amorphous In-Ga-Zn-O (In:Ga:Zn = 1:3:2), O atom (bonded to 1 Ga and 2 Zn; 3.36 Å from the defect) at interstitial H (charge -1; as a hydroxyl; nearest metals Zn at 2.4 Å, Zn at 2.5 Å, Ga at 2.5 Å, Zn at 2.8 Å and In at 3.1 Å)
functional: LAK on r²SCAN geometries
remark: such values missed their lab check; a learned potential made the glass; metals trap two of the electrons, and in HSE06 such forms are almost never as stable as charge +1; includes a lasting rearrangement of the glass
NQCC C_Q for ¹⁷O: 3.12 MHz

t-ZrO$_{2}$ (101) slab in vacuum (P42/nmc, 6 cation layers), orientation given for a 3.6 × 3.6 × 5.2 Å bulk cell, 1×2 slab cell, adsorbate-free
functional: r²SCAN+rVV10
remark: not checked against measurements
cation layer 1 effective coordination number (layers numbered from the surface, mean of top and bottom): 5.6
cation layer 2 effective coordination number (layers numbered from the surface, mean of top and bottom): 6.8
cation layer 3 effective coordination number (layers numbered from the surface, mean of top and bottom): 6.7